crystal  case  functional  remark  binding energy (positive if bound) relative to 2 separate atoms of interstitial H 7.3 Å into the bixbyite In2O3 (Fermi level at the VBM of bixbyite In2O3) [eV]  binding energy (positive if bound) relative to 2 separate atoms of interstitial H 7.3 Å into the bixbyite In2O3 (Fermi level at mid-gap of bixbyite In2O3) [eV]  binding energy (positive if bound) relative to 2 separate atoms of interstitial H 7.3 Å into the bixbyite In2O3 (Fermi level at the CBM of bixbyite In2O3) [eV]
In vacancy decorated with 2 H atoms close to the a-Al<sub>2</sub>O<sub>3</sub>/bixbyite-In<sub>2</sub>O<sub>3</sub>(001) interface  at a depth of 3.7 Å from interface 1 in bixbyite In<sub>2</sub>O<sub>3</sub>  hybrid DFT (HSE06)  one site in one model; not checked against measurements  0.50  2.29  3.84